{"formula": "B8P6SbAs", "sg": "Amm2", "case": "-2.4% uniaxial strain along [001]", "xc": "evGW0@PBEsol", "computed min. direct gap [eV]": 1.407}
{"formula": "Pt₄Ni₅", "sg": "I4/mmm", "case": "biaxial ε∥ = +1.6%, (001) plane", "xc": "DFT-r2SCAN", "DOS within ~0.2 eV of EF [states/eV per atom]": 1.209, "spin polarization P close to the Fermi level [%]": -69.47, "highest spin moment of any atom [Bohr magnetons]": 0.934}
{"formula": "MnPd₈", "sg": "I4/mmm", "xc": "PBEsol+SOC", "DOS within ~0.2 eV of EF [states/eV per atom]": 1.413, "highest spin moment of any atom [Bohr magnetons]": 3.866, "maximum absolute local orbital moment [Bohr magnetons]": 0.015}
{"formula": "Ta₂Au₂C", "sg": "R3̄m", "xc": "DFT-r2SCAN", "bulk modulus K [GPa]": 202}